| formula | space group | system | experimental value | method | remark | result |
|---|---|---|---|---|---|---|
| TaNbCN | #156 | (11-20) slab, 9.0 Å thick | - | GGA-PBE | - | mean nearest-neighbour distance 2.146 Å; slab thickness d between the centres of the outermost atoms 7.328 Å; closest atom–atom distance 2.016 Å |
| TiWSi4 | #38 | (010) slab, 5.0 Å thick | - | PET-OMAD-S (machine-learned potential) | - | γ_surf 2.15 J m-2 |
| epsilon-hafnium dihydride | - | - | - | r²SCAN | - | density of states N(E) averaged over approximately E_F ± 0.4 eV 0.185 states/eV per atom |
| W2Mo2GeSi7 | #6 | neutral silicon vacancy (VSi) (site 1 of 7), 24-atom supercell, elemental reference states | - | GGA-PBE | doubtful: it includes the strain energy of another functional's geometry | formation enthalpy 2.35 eV |
| BiSbSeTe2 | #160 | nanosheet, 2-layer stack | - | PBE+D3 | doubtful | electron affinity (EA) 4.54 eV |
| zinc-blende AlP | F-43m | (110) surface, 5.8 Å film | - | r²SCAN | - | IP 5.77 eV |
| Hg3ZnSe2Te2 | Cm | (010) surface, 6.6 Å film | - | WC | - | IP 5.09 eV |
| CdZnSe2 | P3m1 | I substituting for Se (next to 3 Cd and 1 Zn), 1 in 18 | - | PBE+D3 | doubtful: it includes the strain energy of another functional's geometry | substitutional energy 1.18 eV |
| MnPtS4 | #10 | nanosheet, 1-layer | - | rev-vdW-DF2 | - | magnetic moment 0.50 μB/atom |
| NiCo2SiGe | P3m1 | (11-20) surface, 5.7 Å film | - | GGA-PBEsol | - | mean nearest-neighbour distance 2.304 Å; slab thickness d between the centres of the outermost atoms 3.942 Å; closest atom–atom distance 2.209 Å |
| NbMo3S8 | #25 | phosphorus dopant on a sulfur site (PS) (site 3 of 4), P doping level: 6.25% | - | r²SCAN | doubtful | density of states N(E) averaged over approximately E_F ± 0.4 eV 0.323 states/eV per atom |
| gold | #225 | (111) slab, 11.8 Å thick | - | GGA-PBEsol | - | mean nearest-neighbour distance 2.885 Å; slab thickness d between the centres of the outermost atoms 9.470 Å; closest atom–atom distance 2.884 Å |
| α-gallium(III) oxide | - | - | Ga2O3 (β, monoclinic, C2/m): formation enthalpy = -1089.1 kJ/mol | r²SCAN | - | ΔH_f -2.07 eV atom⁻¹ |
| Ga5PAs4 | #8 | neutral arsenic vacancy (VAs) (site 1 of 4), 30-atom supercell, elemental reference states | - | GGA-PBEsol | - | formation enthalpy 3.09 eV |
| MgCd2Se3 | #156 | - | - | PBE0@PBE | - | calculated widest band gap in the vicinity of the Fermi level 2.475 eV; calculated ε(lowest unoccupied) − ε(highest occupied) 2.475 eV |
| Hf2Cd | I4/mmm | (001) surface, 6.9 Å film | - | GGA-PBE | - | E_vac − E_F 4.08 eV |